Formula & Case & Functional & Remark & net areal density of Al atoms added per cycle at 400 °C [atoms/nm²] & net areal density of Ru atoms added per cycle at 400 °C [atoms/nm²] \\
\hline
thermal ALD of RuAl on Al/Ru-terminated RuAl(110) from Ru3(CO)12, then Al(CH3)3 & doses: 10 Pa for 2 s then 100 Pa for 10 s, with 5 s purges & a mean-field microkinetic model on r2SCAN+rVV10//rev-vdW-DF2 (worse than guessing on published processes) & this model missed its lab check; growth from the precursor alone may be false; the model has no sink for the precursor's carbon, so any that stays limits growth; saturation is unsure, as dense layers rebuild the surface; the slab's lower magnetic state isn't used; no growth of RuAl, with solid C favoured; that may be false, as this functional puts deposition too far uphill & 0.00 & 0.00 \\